crystal; symmetry; case; method; remark; ²⁹Si isotropic hyperfine coupling constant [MHz]; b(²⁹Si) (A∥ = a + 2b) [MHz]
diamond cubic Si; -; Li-Au pair (Li_i–Au_Si), charge +1, spin 3/2, about C3v symmetry, nucleus: Si with 4 Si at 2.35 to 2.36 Å, 5.86 Å from the atom with the most spin, mean of 3 alike; DD-PBE0 on HSE06 geometries; "the ground state is unsure; the isotropic part lacks core polarization"; -5.01; -1.74
3C-SiC; F-43m; Fe on Si's site, 3C polytype, charge 0, spin 2, about C3v symmetry, nucleus: Si with 4 C at 1.88 to 1.90 Å, 3.09 Å from the atom with the most spin, mean of 3 alike; PBEsol on HSE06 geometries; "may be spin-contaminated; the isotropic part lacks core polarization"; -7.46; -0.83
sapphire (Al2O3); -; Si-Ge pair (SiAl–GeAl), charge -1, spin 1/2, about C3 symmetry, nucleus: Si with 6 O at 1.77 to 1.87 Å, part of the defect, 3.29 Å from the atom with the most spin; r²SCAN on HSE06 geometries; "this charge is never the stable one; the isotropic part lacks core polarization"; 1.71; -0.49
beta-Si3N4; P63/m; Cd on Si's site, charge 0, spin 1, about Cs symmetry, nucleus: Si with 4 N at 1.72 to 1.73 Å, 1.73 Å from the atom with the most spin; r²SCAN on HSE06 geometries; the isotropic part lacks core polarization; 13.8; -0.11
zinc-blende SiGe; F-43m; B on Ge's site next to interstitial F, an ordered alloy, charge -1, spin 1/2, about Cs symmetry, nucleus: Si with 4 Ge at 2.36 to 2.41 Å, 2.36 Å from the atom with the most spin, mean of 2 alike; DD-PBE0 on HSE06 geometries; "this charge is never the stable one; probably depends on the cell's size; the isotropic part lacks core polarization"; -73.6; -2.89
wurtzite AlN; -; N-Si pair (N_i–Si_Al), charge -1, spin 1/2, about C1 symmetry, nucleus: Si with 4 N at 1.71 to 1.85 Å, part of the defect and with the most spin; HSE06 hybrid DFT; "this charge is never the stable one; the isotropic part lacks core polarization"; -334; -29.5
hafnon (HfSiO4); -; H-Si pair (H_i–Si_Hf), charge 0, spin 1/2, about C1 symmetry, nucleus: Si with 3 O at 1.68 to 1.74 Å, part of the defect and with the most spin; DD-PBE0 on HSE06 geometries; "this charge is never the stable one; the isotropic part lacks core polarization"; -2057; -57.4
zircon-type ZrSiO4; -; F-Al pair (FO–AlSi), charge -1, spin 1/2, about Cs symmetry, nucleus: Si with 4 O at 1.61 to 1.63 Å, 3.67 Å from the atom with the most spin, mean of 2 alike; DD-PBE0 on HSE06 geometries; the isotropic part lacks core polarization; -0.11; -0.58
α-quartz SiO2; -; Li-C pair (Li_i–C_Si), charge 0, spin 1/2, about C1 symmetry, nucleus: Si with 4 O at 1.61 to 1.64 Å, 2.66 Å from the atom with the most spin; DD-PBE0 on HSE06 geometries; the isotropic part lacks core polarization; -10.6; -1.80
wurtzite GaN; -; Si-Mn pair (SiGa–MnGa), charge 0, spin 5/2, about Cs symmetry, nucleus: Si with 4 N at 1.74 to 1.79 Å, part of the defect, 3.18 Å from the atom with the most spin; r²SCAN on HSE06 geometries; the isotropic part lacks core polarization; -3.18; -0.48
sinoite (Si2N2O); -; Ni atom occupying a Si lattice site (NiSi), charge -2, spin 1, about C1 symmetry, nucleus: Si with 1 O at 1.65 Å and 3 N at 1.65 to 1.75 Å, 3.04 Å from the atom with the most spin; DD-PBE0 on HSE06 geometries; the isotropic part lacks core polarization; 2.03; 0.40
monoclinic ZrO2; P21/c; F on O's site next to Si on Zr's site, charge 0, spin 1/2, on the O site with 4 Zr at a mean 2.21 Å, about C1 symmetry, nucleus: Si with 3 O at 1.66 to 1.68 Å, part of the defect and with the most spin; HSE06 hybrid DFT; "this charge is never the stable one; the isotropic part lacks core polarization"; -1583; -61.4